Computed values

InGaZnO$_4$ in the amorphous state, O atom (of a hydroxyl; neighbours Ga at 1.87 Å (which has 4 O), In at 2.27 Å (5 O); H at 0.993 Å; 0.99 Å from the defect) at an O vacancy holding two H (charge +2; as one H on metal and a hydroxyl; the missing O was bonded to 3 In and 1 Ga; nearest metals In at 2.1 Å, In at 2.2 Å, Ga at 2.3 Å, In at 2.4 Å and Ga at 3.4 Å) / r2SCAN ΔSCF (remark: a learned potential made the glass; without the cell's charged background, about 0.2 eV higher per unit of positive charge) / core-level O 1s binding-energy shift (relative to its element's mean in the defect-free film) 1.29 eV
gas-phase reaction BiMe2(OH) → BiMe2 + OH / a collision-limit estimate on r2SCAN-D4//PBE0-D3(BJ) (remark: not checked against measurements) / log10 of an upper bound on the high-pressure rate constant in s⁻¹ (200 °C) -15.6 / log10 of an upper bound on the high-pressure rate constant in s⁻¹ (300 °C) -9.9 / log10 of an upper bound on the high-pressure rate constant in s⁻¹ (400 °C) -5.8
wurtzite GaN (space group P63mc), Ca on Ga's site next to a vacancy of N, net spin 0 μB at charge +2 and 1 μB at charge +1 / HISS (remark: this method missed its lab check) / transition level above valence band (+2/+1) 1.29 eV / transition level below conduction band (+2/+1) 2.77 eV
a-SiO$_2$ surface at a coverage of 4.1 F nm⁻², etch step (*O)2SiF2 + CF3(g) → (*O)SiF2(CF3) + *O• (CF3• breaking the Si-O back bond, from the Si side), before its 1.61 Å bond breaks, one Si at the site has bonded neighbors F at 1.56, 1.58 Å and O at 1.60, 1.61 Å, simulation cell area 1.45 nm² / rev-vdW-DF2//r2SCAN+rVV10 (remark: r2SCAN+rVV10 missed its lab check on barriers; a lower path may exist; one patch of a glass that a learned potential made; one site of one small amorphous model; semilocal DFT tends to lower or remove radicals' barriers; the surface is metastable, as it has a lower form) / activation barrier (from the adsorbed state) 2.50 eV / transition-state energy (relative to the separated reactants) 2.38 eV / reverse barrier -0.05 eV / overall barrier (largest rise from any state to a later one) 2.55 eV